When ordered GeSe1.5S0.5 (space group Cm, No. 8) is calculated with r2SCAN+rVV10, the mean phonon frequency (Ge) is 203 cm-1, the mean phonon frequency (Se) is 138 cm-1 and the mean phonon frequency (S) is 240 cm-1.
When barium scandium aluminum selenide (Ba2ScAlSe5) (space group Cmc21, No. 36) is calculated with r2SCAN+rVV10 and r2SCAN, the largest clamped film e31f is 0.40 C/m² and the largest harvesting figure is 1.4 GPa.
When copper magnesium gallium selenide (CuMg2GaSe4) (space group I-42m, No. 121) is calculated with DFT-r2SCAN (remark: signs depend on the cell's orientation), the piezoelectric strain coefficient (d14) is -5.7 pC/N and the piezoelectric strain coefficient (d36) is -2.7 pC/N.
We ran DFT-r2SCAN on calcium tantalum oxide (Ca3Ta2O8) (space group I41/a, No. 88) and found that its vibrational free energy (50 K) is 64 meV/atom, its vibrational free energy (100 K) is 63 meV/atom, its vibrational free energy (200 K) is 53 meV/atom, its vibrational free energy (298 K) is 36 meV/atom, its vibrational free energy (600 K) is -53 meV/atom and its vibrational free energy (1000 K) is -226 meV/atom.
When parakeldyshite (ZrNa2Si2O7) is calculated with DFT-r2SCAN, the highest phonon frequency is 1138 cm-1, the highest longitudinal phonon frequency at gamma is 1138 cm-1, the mean phonon frequency is 427 cm-1, the Debye temperature of the mean phonon frequency is 820 K, the widest phonon gap is 133 cm-1 and the zero point energy is 79.5 meV/atom.
When electrons in CaSc2O4 (space group Fd-3m) is calculated with r2SCAN with spin–orbit coupling, the Seebeck coefficient at 300 K (doping 1e+18 per cm³) is -540 μV/K, the Seebeck coefficient at 300 K (doping 1e+19 per cm³) is -343 μV/K, the Seebeck coefficient at 300 K (doping 1e+20 per cm³) is -158 μV/K and the Seebeck coefficient at 300 K (doping 1e+21 per cm³) is -45 μV/K.
When aluminum selenide (AlSe) (space group P63mc, No. 186) is calculated with DFT-HSE06, the electronic permittivity is 5.87, the refractive index is 2.42, the birefringence is 0.317, the reflectance below the gap is 0.173 and the electronic polarisability is 7.39 Å³ per formula unit.
When yttrium copper tungsten oxide (YCuW2O8) (space group P-1, No. 2) is calculated with DFT-r2SCAN (remark: without LO-TO splitting), the highest zone-center phonon is 912 cm⁻¹.